the reaction N2H4* → NH2NH* + H* on Mo(110) precovered with 3.6 Br per nm², 1.12 nm² cell by harmonic transition-state theory on rev-vdW-DF2 (remark: this method missed its lab check on clean surfaces' barriers; any barrier to entering the layer is left out) → log10 of the reactive sticking coefficient at 300 °C, neglecting site blocking by the layer 0.0